## ZnEuSbF, slab model of the (100) surface, about 8 Å thick, with bismuth in place of the outermost antimony
PBEsol results
remark: doubtful
density of electronic states g(E) within roughly 0.2 eV on either side of the Fermi level: 0.633 states/eV per atom